Calculated properties

## CpH adsorbed on Al-terminated Al3Ti(110)
rev-vdW-DF2 results
remark: this method missed its lab check
energy of adsorption (negative = exothermic): -0.83 eV
ΔE_form (ref. CH4(g) and H2(g)): 5.17 eV

## SiF2 adsorbed on bare Cu(111), coverage 1.14 per nm², intact
rev-vdW-DF2 results
remark: the same calculation in r2SCAN+rVV10 missed its lab check
adsorption energy, defined as E(adsorbate/surface) − E(surface) − E(free adsorbate): -1.64 eV

## HfI4 on fluorinated m-HfO2(-111), surface F density 18.3 × 10¹⁴ cm⁻², molecularly adsorbed at 0.76 per nm²
ωB97M-V//r2SCAN+rVV10 results
remark: not checked against measurements; the surface is metastable, as it has a lower form; at best metastable, as a reacted form is lower in r2SCAN+rVV10; a bond of the surface opens
adsorption energy, defined as E(adsorbate/surface) − E(surface) − E(free adsorbate): -1.25 eV

## cyclic fragment cyclo[C(CH2)CHCHCHCH] on the Si-terminated PtSi(011) slab (cell axes b < a < c)
r2SCAN+rVV10//rev-vdW-DF2 results
remark: the same calculation in rev-vdW-DF2 missed its lab check
energy of adsorption (negative = exothermic): -3.29 eV
ΔE_form (ref. CH4(g) and H2(g)): 5.55 eV

## MgCp2 adsorbed on Si0.5Ge0.5(100)-(2×1), with one Cl on each dimer atom, molecularly adsorbed at 0.82 per nm²
rev-vdW-DF2//r2SCAN+rVV10 results
remark: not checked against measurements; one random arrangement of the alloy; at best metastable, as a reacted form is lower in r2SCAN+rVV10
adsorption energy, defined as E(adsorbate/surface) − E(surface) − E(free adsorbate): -0.43 eV

## Zn(C2H5)(hfac) adsorbed on Ru(0001), hfac: hexafluoroacetylacetonate
rev-vdW-DF2 results
remark: this method missed its lab check
energy of adsorption (negative = exothermic): -2.95 eV
formation energy relative to Zn(s), CH4(g), H2O(g), HF(g) and H2(g): 8.32 eV

## surface-bound SiBr2I2 on (10-11)-oriented hexagonal MoSi2 with silicon termination
optB88-vdW//rev-vdW-DF2 results
remark: the same calculation in rev-vdW-DF2 missed its lab check
energy of adsorption (negative = exothermic): -0.81 eV
formation energy ΔEf with respect to gaseous HBr, SiH4, HI and H2: -3.71 eV

## NH2/hydroxylated β-Ga2O3(010) with terminal and bridging OH coverages of 5.8 and 5.8 nm⁻² respectively, molecularly adsorbed at 0.73 per nm²
HSE06-D3//r2SCAN+rVV10 results
remark: not checked against measurements
adsorption energy, defined as E(adsorbate/surface) − E(surface) − E(free adsorbate): -0.78 eV